With DFT-r2SCAN, we obtain for BaSrSnGe (Amm2) an average imaginary part of the interband relative permittivity (800–2500 nm) of 8.1.
With DFT-r2SCAN, we obtain for ZnIrRh4 (Pmmm) an average imaginary part of the interband relative permittivity (800–2500 nm) of 101.
With DFT-r2SCAN, we obtain for Rh4SnSi3 (Pm) an average imaginary part of the interband relative permittivity (800–2500 nm) of 11.
With DFT-r2SCAN, we obtain for IrScB4 (Pbam) an average imaginary part of the interband relative permittivity (800–2500 nm) of 23.